First-principles data

According to r²SCAN, Ba₂CuO₂(CO₃) [P4̄2₁m] has a magnetic moment per atom of 0.00 Bohr magnetons per atom.

At the r²SCAN level, Cu2HgSiS4 [Pmn21] shows a magnetic moment per atom of 0.00 Bohr magnetons per atom.